{"formula": "Zr2Y2O7", "sg": "No. 2", "xc": "r2SCAN, of the electrons alone, at long wavelengths", "refractive index anisotropy (Δn)": 0.070, "optical refractive index": 2.063}
{"formula": "InBiTl2S4", "sg": "No. 12", "xc": "r²SCAN", "static relative permittivity": 51.6}
{"formula": "InSbO4", "sg": "No. 14", "xc": "r²SCAN", "ΔEf [eV atom⁻¹]": -1.72}
{"formula": "Sr3MgSi2O8", "sg": "C2/c", "case": "temperature: 300", "xc": "HSE", "c-axis lattice thermal conductivity at room temperature from the Boltzmann transport equation with HSE06 [W m⁻¹ K⁻¹]": 1.69}
{"formula": "Ga4Ge3O12", "sg": "No. 12", "case": "(20-1) surface plane", "xc": "r²SCAN", "VBM depth below vacuum [eV]": 6.47}
{"formula": "Ti4ScB6C2", "sg": "No. 166", "xc": "r²SCAN", "calculated energy gap [eV]": 0.00}
{"formula": "Ta5RhO10F8", "sg": "No. 2", "xc": "the Bethe-Salpeter equation (on r2SCAN's bands)", "lowest singlet exciton binding energy from the Bethe–Salpeter equation [eV]": 3.379, "energy of the lowest singlet exciton relative to the lowest triplet [meV]": 616.6, "energy spacing from the lowest singlet exciton (S1) to the first nondark one [meV]": 2828}
{"formula": "Zr7Mg2N9", "sg": "No. 164", "xc": "r²SCAN", "modulus of rigidity [GPa]": 145, "E [GPa]": 359}
{"formula": "AlGa2Ni2", "sg": "No. 164", "xc": "r²SCAN", "rms Fermi velocity [10⁵ m/s]": 8.01, "a-axis plasma frequency [eV]": 5.81, "plasma frequency ωp along b [eV]": 5.81, "ωp (E ∥ c) [eV]": 4.96}
{"formula": "Sn2Ca5Ge2Te3", "sg": "No. 123", "case": "(110) surface plane", "xc": "r²SCAN", "specific surface energy [J/m^2]": 0.36}
{"formula": "Cr2VC2", "sg": "No. 63", "xc": "r²SCAN", "maximum local magnetic moment [μB]": 1.83, "Js [T]": 0.00, "absolute spin polarisation at the Fermi level [%]": 0.00, "ferromagnetic stabilization energy relative to the lowest competing magnetic order [meV per magnetic atom]": -117}
{"formula": "rutile NbO2", "xc": "r²SCAN", "lowest principal plasma energy [eV]": 3.07, "second-largest principal plasma energy ħω_p as a fraction of the largest": 0.46, "planar-surface αs [%]": 56, "light transmittance τv of a layer of thickness 10 nm under daylight illumination [%]": 89, "localised surface plasmon Q factor (−ε1/ε2) for 633 nm light": 0.28, "optical reflectivity at a wavelength of 633 nm [%]": 35}